Computed values

TiC2O6 (space group C222); GGA-PBE; hole effective mass (harmonic mean over directions): 2.150 m_e; highest Γ-point phonon frequency of the simulation cell: 1196 1/cm